Compound	System	Theory	Remark	Reaction energy at infinite separation of the adsorbed species [eV]
reaction Ru(dmpd)* + O* → Ru(CH3C(CH2)CC(CH2)CH3)* + OH* on Ru(10-11)	dmpd: 2,4-dimethylpentadienyl	r²SCAN+rVV10//rev-vdW-DF2	this method puts whole depositions too far uphill	0.34
reaction H2* + F* → HF* + H* on Mo(110) precovered with 8.0 O per nm²	surface cell area 1.12 nm²	r²SCAN+rVV10//rev-vdW-DF2	not checked against measurements	0.36